Computed values

A Si-on-N substitution in hexagonal Hf<sub>2</sub>N<sub>2</sub>Se (P6<sub>3</sub>/mmc, hexagonal) (1/16 substitution) was studied in DFT-HSE06, where its unit-cell edge length a equals 3.673 Å, its lattice constant c equals 13.17 Å, its avg. dopant–NN distance (4 neighbors) equals 2.507 Å and its atomic volume change ΔΩ/Ω<sub>0</sub> equals 3.252 %.
Within DFT-r2SCAN, the (001) surface of Ni2Cu (C2/c) (10.1 Å film) is found to have a magnetization M of 0.4 Bohr magnetons per atom.
Within DFT-PBEsol, cubic F<sub>6</sub>GaNb (Fm-3m, cubic) is found to have a direction-averaged hole mass m<sub>h</sub> (harmonic mean) of 0.908 m0, an isotropic shear modulus μ (Hill approximation) of 3.68 GPa, a VRH-averaged elastic modulus E of 10.33 GPa, an elastic stiffness c11 of 35.77 GPa and an elastic stiffness c12 of 8.79 GPa.
A sheet of trigonal Hf<sub>3</sub>S<sub>2</sub>SeTe<sub>3</sub> (P31m, trigonal) (2 layers thick) was studied in rVV10, where its cleaving energy equals 0.4 J/m^2.
the triclinic Mo<sub>2</sub>RuTe<sub>4</sub>(1 0 0) surface (P-1, triclinic) (13.8 Å slab) was studied in DFT-PBEsol, where its E<sub>surf</sub> equals 0.3 J/m^2.
Ti2Mn3Si (P63/mmc) was studied in PET-OMat-S (machine-learned potential), where its isotropic shear modulus μ (Hill approximation) equals 88.78 GPa, its VRH-averaged elastic modulus E equals 230.2 GPa, its elastic stiffness c11 equals 313.8 GPa, its elastic stiffness c12 equals 147.4 GPa, its elastic stiffness c13 equals 110.1 GPa and its elastic stiffness c33 equals 333.2 GPa.
Within DFT-r2SCAN, the tetragonal GeNiPt<sub>5</sub>Si<sub>2</sub>(1 0 0) surface (I-4m2, tetragonal) (3.9 Å slab) is found to have an E<sub>surf</sub> of 1.5 J/m^2.
Within HISS, P substituting for O (next to 1 Ge) in Bi2Ge3O9 (P63/m) (1 in 18) (remark: doubtful) is found to have a theoretical largest E<sub>g</sub> near the Fermi energy of 2.292 eV.
A Hf-on-Zr substitution (next to 6 Au and 4 Pt) in tetragonal Au<sub>3</sub>PtZr<sub>2</sub> (P4mm, tetragonal) (1/8 substitution) was studied in DFT-r2SCAN, where its unit-cell edge length a equals 3.554 Å, its lattice constant c equals 8.706 Å, its avg. dopant–NN distance (10 neighbors) equals 2.885 Å and its atomic volume change ΔΩ/Ω<sub>0</sub> equals -0.250 %.
orthorhombic AlFe<sub>2</sub>Pt<sub>3</sub> (Cmmm, orthorhombic) was studied in PBEsol+DMFT, where its maximum long-time d-shell magnetic moment in the paramagnetic phase equals 2.678 μ_B and its largest equal-time local magnetic moment of any d shell equals 2.868 μ_B.
Within DFT (LDA), Ta2WMoO11 (R3m) (remark: doubtful: it includes the strain energy of another functional's geometry) is found to have a ΔH<sub>f</sub> of -2.7 eV/atom.
Within DFT-r2SCAN, the orthorhombic TiV<sub>5</sub>(1 0 0) surface (Cmmm, orthorhombic) (4.3 Å slab) is found to have a mean nearest-neighbour distance of 2.399 Å, a slab thickness between the outermost nuclei of 2.209 Å and a shortest interatomic distance d<sub>min</sub> of 2.333 Å.
A Ru-on-Hf substitution in tetragonal HfSiO<sub>4</sub> (hafnium silicate) (I4<sub>1</sub>/amd, tetragonal) (1/8 substitution) was studied in DFT-HSE06 (remark: doubtful: it includes the strain energy of another functional's geometry), where its substitution energy E<sub>sub</sub> equals 11.0 eV.
Within DFT-HSE06, the monoclinic CrNi<sub>3</sub>Pt(0 1 0) surface (C2/m, monoclinic) (5.4 Å slab) is found to have a theoretical bandgap of 0.0 eV.
Within DD-RSH-CAM+SOC, monoclinic ordered In<sub>0.125</sub>Ga<sub>0.875</sub>As (Pm, monoclinic) is found to have a theoretical largest E<sub>g</sub> near the Fermi energy of 1.030 eV and a theoretical HOMO-LUMO energy gap ΔE<sub>HL</sub> of 1.030 eV.
hexagonal RuSn<sub>8</sub> (P-62m, hexagonal) was studied in r2SCAN+SOC, where its volume per atom equals 26 Å³/atom.